At the r2SCAN+rVV10 level, Sn [Cmmm] shows an energy of formation of 0.10 eV per atom. In experiments on Sn (grey tin, Fd-3m), the formation enthalpy is -2.197 kJ/mol (298.15 K).

According to r2SCAN, MnRh2Zn [Fm-3m] (elements: metals) has an energy of the cheapest swap of two unlike atoms of 0.29 eV.

According to r2SCAN, K2 Nb6 P3 S6 [Pmc2_1] has a bulk modulus of 81 GPa.

According to r2SCAN+D4, the (0001) surface of Al2TaS6 [P-31m] has a work function of 6.74 eV.

According to the study of doping limits (r2SCAN, against HSE06's band edges), Cu2 Ge1 Se4 Sr1 [P3_121] has a p-type doping limit above the valence-band top of -0.10 eV and a n-type doping limit below the conduction-band bottom of 0.95 eV.

At the r2SCAN+rVV10 level, the (100) Al1 Cu4 Ga3 Te8 surface [C2] shows a surface energy of 0.59 J/m².

At the r2SCAN level, Al2 Ir3 Li2 Os3 Sn3 Ta5 [C2] shows a volume of 16.6 Å³ per atom.

At the r2SCAN level, Fe13Cu2Si4 [Cmmm] shows a net moment of 1.59 μB per atom.